| crystal | case | functional | remark | result |
|---|---|---|---|---|
| LaPd₅/4H-SiC(0001̄) interface | - | DFT-r2SCAN | - | areal energy density of the interface 0.26 J/m² |
| crystalline HfWC2 on amorphous ZrO2 with 7 O/nm² between them | - | DFT-r2SCAN | a learned potential made the glass | Φ_m,vac (separated metal slab) 5.082 eV |
| Zr₅Ge₃(101̄0) on Sb₂Se₃(100) | - | r2SCAN+rVV10 with HSE06 band edges | this method failed a lab check: a barrier's change between two metals on one substrate | Schottky barrier to the conduction band 0.53 eV; Schottky barrier to the valence band 0.81 eV |
| LaCu₂(0001) deposited on Sb₂S₃(100) | - | r2SCAN+rVV10 | - | shortest interatomic distance across the interface 2.24 Å; dipole-induced potential shift at the interface -2.19 eV |
| amorphous Al₂O₃ with a crystalline W₃MoC₄ overlayer | - | DFT-r2SCAN | a learned potential made the glass | Φ_m,vac (separated metal slab) 4.217 eV; unrelaxed W_ad 1.020 J/m² |
| SrHfO₃(010) deposited on Fe(100) | - | r2SCAN+rVV10 | an idealized interface; this method failed its lab check | inverse interface capacitance (electronic response only) -2.8 m²/F; EOT adder in the frozen-ion approximation -1.0 Å |
| crystalline Mo3Hf on amorphous HfSiO4 with 4.5 O/nm² between them | - | DFT-r2SCAN | a learned potential made the glass | Φ_m,vac (separated metal slab) 4.463 eV; unrelaxed W_ad 1.814 J/m² |
| SrSi₆N₈(010) deposited on PtS(112) | - | r2SCAN+rVV10 | - | ideal work of separation (W_sep) 1.81 J/m²; shortest interatomic distance across the interface 1.71 Å; dipole-induced potential shift at the interface -0.21 eV |
| MoSe₂(0001) with an AlInN₂(100) [wurtzite (11-20)] overlayer | - | r2SCAN+rVV10 with HSE06 band edges | - | VBM of AlInN₂ relative to MoSe₂ -0.26 eV; CBM of AlInN₂ relative to MoSe₂ 0.85 eV |
| amorphous Al₂O₃ with a crystalline Ir₃Hf overlayer, with 4.5 interfacial O atoms per nm² | - | r2SCAN with HSE06 band edges | a learned potential made the glass; doubtful | Schottky barrier to the valence band 3.676 eV |
| amorphous Al₀.₈Ta₀.₂O₁.₇/Ge interface | - | r2SCAN with hybrid band edges | a learned potential made the glass; this method failed its lab check | ΔE_c (Al₀.₈Ta₀.₂O₁.₇ relative to Ge) 2.494 eV; ΔE_v (hole barrier) 3.984 eV |
| La-for-Si substitution at the abrupt interface of SiO₂ with (110)-oriented Si | 1.59×10¹⁴/cm² | DFT-r2SCAN | energies inside the insulator are largely the cost of charging the slab; an idealized interface; this method failed its lab check | ΔE (main interface site → interstitial site in bulk SiO₂) 1.41 eV |
| CuAlSe₂(110) deposited on cubic ZnS(110) | - | r2SCAN+rVV10 | - | ideal work of adhesion 1.25 J/m²; shortest interatomic distance across the interface 2.23 Å; dipole-induced energy shift at the interface 0.21 eV |
| Zn₀.₆₂₅Mg₀.₃₇₅S₀.₅₆₂₅Te₀.₄₃₇₅/MgS, (001) orientation, at the in-plane lattice constant of Hg₀.₅Mg₀.₅S | - | HSE06 + SOC | - | CBM of MgS relative to Zn₀.₆₂₅Mg₀.₃₇₅S₀.₅₆₂₅Te₀.₄₃₇₅ 0.315 eV; VBM of Zn₀.₆₂₅Mg₀.₃₇₅S₀.₅₆₂₅Te₀.₄₃₇₅ relative to MgS 1.749 eV; calculated band gap E_g of Zn₀.₆₂₅Mg₀.₃₇₅S₀.₅₆₂₅Te₀.₄₃₇₅ 2.315 eV; calculated band gap E_g of MgS 4.379 eV |
| amorphous HfO₂ with a crystalline NbWC₂ overlayer, with 2 interfacial O atoms per nm² | - | r2SCAN with HSE06 band edges | a learned potential made the glass; doubtful | Schottky barrier to the valence band 2.958 eV |
| In(101)/1L PtTe₂ contact | - | r2SCAN+rVV10 | - | work per unit area to rigidly separate the interface 0.595 J/m²; sheet-to-surface distance 2.97 Å; contact work function 3.921 eV; change in E_vac after adding the 2D layer 0.525 eV |